At the BEEF-vdW level, Ta3Nb3Co4Cu2 [I4/mmm] shows a near-Fermi-level density of states (DOS, window half-width ≈ 0.4 eV) of 1.041 states/eV per atom.
According to DFT (r2SCAN), a titanium dopant on a calcium site (TiCa) (next to 3 Ca, 1 Mg and 12 Pd) in Ca3MgPd8 [No. 160] (substituted fraction x = 1/12) has a near-Fermi-level density of states (DOS, window half-width ≈ 0.4 eV) of 0.558 states/eV per atom, a spin polarization around the Fermi energy of 1.84 %, a cell spin magnetic moment of 1.487 Bohr magnetons and a largest local spin magnetic moment μ_spin of 1.058 Bohr magnetons.
According to HISS, Mn6Fe6Co2Ni [No. 8] (remark: doubtful: the cells may be in different spin or electronic states, so their differences needn't come from the stated change) has a near-Fermi-level density of states (DOS, window half-width ≈ 0.4 eV) of 0.589 states/eV per atom.
At the DFT (PBEsol) level, SrMgZnAuGa2 [No. 12] shows a near-Fermi-level density of states (DOS, window half-width ≈ 0.4 eV) of 0.366 states/eV per atom and an E_mix (ref. SrMgZn2Ga2 and SrMgAu2Ga2, both P-3m1) of -0.724 meV atom⁻¹.
According to DFT (r2SCAN), a copper dopant on a platinum site (CuPt) in ZrPtIn5 [No. 123] (substituted fraction x = 1/4) has a near-Fermi-level density of states (DOS, window half-width ≈ 0.4 eV) of 0.443 states/eV per atom.
At the DFT (r2SCAN) level, a neutral vacancy on the palladium sublattice (VPd) in Rh2Pd [No. 164] (supercell size: 27 atoms) shows a near-Fermi-level density of states (DOS, window half-width ≈ 0.4 eV) of 1.510 states/eV per atom.
At the DFT (PBEsol) level, neutral antisite nickel on the copper sublattice (NiCu) (site 2 of 2) in Sc4NiCu3 [No. 123] (supercell size: 32 atoms) shows a near-Fermi-level density of states (DOS, window half-width ≈ 0.4 eV) of 0.775 states/eV per atom.
According to r2SCAN+rVV10, a neutral vacancy on the zinc sublattice (VZn) in NbPd5Zn [No. 123] (supercell size: 28 atoms) has a near-Fermi-level density of states (DOS, window half-width ≈ 0.4 eV) of 0.418 states/eV per atom.
According to HSE03, Rh3NiZn4 [P4/mmm] has a near-Fermi-level density of states (DOS, window half-width ≈ 0.4 eV) of 0.349 states/eV per atom.
At the DFT (PBEsol) level, Cr2Fe5 [No. 139] shows a near-Fermi-level density of states (DOS, window half-width ≈ 0.4 eV) of 0.995 states/eV per atom, a spin polarization around the Fermi energy of 20.67 % and a largest local spin magnetic moment μ_spin of 2.335 Bohr magnetons.
According to hybrid DFT (HSE06), Ag2La4HgSn [No. 47] has a near-Fermi-level density of states (DOS, window half-width ≈ 0.4 eV) of 0.740 states/eV per atom, a Hill shear modulus of 20.38 GPa, a VRH Young's modulus of 54.04 GPa, a Γ-point frequency of the computational cell's topmost phonon branch of 138.2 cm-1, a ν_VRH of 0.326 and an isotropic aggregate VP of 3.197 km s⁻¹.
At the BEEF-vdW level, a neutral vacancy on the cobalt sublattice (VCo) in SrCoRuGe2 [No. 119] (supercell size: 25 atoms) shows a near-Fermi-level density of states (DOS, window half-width ≈ 0.4 eV) of 0.565 states/eV per atom.
At the DFT (PBEsol) level, a molybdenum dopant on an antimony site (MoSb) in Hf4C2SbTe [No. 187] (substituted fraction x = 1/4) shows a near-Fermi-level density of states (DOS, window half-width ≈ 0.4 eV) of 0.357 states/eV per atom.
According to hybrid DFT (HSE06), Cr2Co [No. 139] has a near-Fermi-level density of states (DOS, window half-width ≈ 0.4 eV) of 0.464 states/eV per atom.
According to DFT (r2SCAN), ErPd2In [Fm-3m] has a near-Fermi-level density of states (DOS, window half-width ≈ 0.4 eV) of 1.275 states/eV per atom, a spin polarization around the Fermi energy of -63.02 % and a largest local spin magnetic moment μ_spin of 2.866 Bohr magnetons.
At the DFT (LDA) level, a scandium dopant on an yttrium site (ScY) (next to 3 As and 3 Te) in Y3AsTe2 [No. 164] (substituted fraction x = 1/12) shows a near-Fermi-level density of states (DOS, window half-width ≈ 0.4 eV) of 0.525 states/eV per atom.
At the hybrid DFT (HSE06) level, V5RuSi2 [No. 115] shows a near-Fermi-level density of states (DOS, window half-width ≈ 0.4 eV) of 0.373 states/eV per atom.
At the DFT (LDA) level, Ru4Co5 [No. 139] shows a near-Fermi-level density of states (DOS, window half-width ≈ 0.4 eV) of 1.414 states/eV per atom and a largest local spin magnetic moment μ_spin of 0.000 Bohr magnetons.
According to HISS, Ti4WRu3 [P4/mmm] has a near-Fermi-level density of states (DOS, window half-width ≈ 0.4 eV) of 0.362 states/eV per atom.
According to r2SCAN+rVV10, a neutral Ta-on-Ga antisite in TaRuCoGa [F-43m] (32-atom cell) has a near-Fermi-level density of states (DOS, window half-width ≈ 0.4 eV) of 0.340 states/eV per atom, a spin polarization around the Fermi energy of 94.98 %, a cell spin magnetic moment of 9.999 Bohr magnetons and a largest local spin magnetic moment μ_spin of 1.355 Bohr magnetons.
According to r2SCAN+D3(BJ), a neutral vacancy on the carbon sublattice (VC) (next to 3 Nb and 3 Ti) in NbTi2C3 [No. 164] (supercell size: 24 atoms) has a near-Fermi-level density of states (DOS, window half-width ≈ 0.4 eV) of 0.262 states/eV per atom.
According to r2SCAN+rVV10, Ba3FeNb2O9 [No. 164] has a near-Fermi-level density of states (DOS, window half-width ≈ 0.4 eV) of 0.133 states/eV per atom, a spin polarization around the Fermi energy of -97.99 % and a largest local spin magnetic moment μ_spin of 3.713 Bohr magnetons.
According to WC, HfPo [No. 194] has a near-Fermi-level density of states (DOS, window half-width ≈ 0.4 eV) of 0.418 states/eV per atom.
At the r2SCAN+rVV10+SOC level, Ca3Pt2In3 [No. 157] shows a near-Fermi-level density of states (DOS, window half-width ≈ 0.4 eV) of 0.524 states/eV per atom.